First-principles data

Sn2Sr6O in P21/c, monoclinic was studied in r²SCAN, where its gap slope with pressure equals -52.6 meV/GPa, its calculated gap slope with log volume equals 1.53 eV and its hydrostatic bulk modulus equals 29.0 GPa.
AuPS2 in Pm was studied in r²SCAN+rVV10, where its gap slope with pressure equals -5.9 meV/GPa, its calculated gap slope with log volume equals 0.14 eV, its calculated least direct gap slope with log volume equals -0.24 eV and its hydrostatic bulk modulus equals 23.7 GPa.
Within r²SCAN+rVV10, C11H14BrKN4O2Pt in C2/m, monoclinic is found to have a gap slope with pressure of -26.2 meV/GPa, a calculated gap slope with log volume of 0.35 eV, a calculated least direct gap slope with log volume of 0.19 eV and a hydrostatic bulk modulus of 13.3 GPa.
BaSrZnN2 in I4mm was studied in r²SCAN, where its gap slope with pressure equals -30.2 meV/GPa, its calculated gap slope with log volume equals 1.89 eV and its hydrostatic bulk modulus equals 62.4 GPa.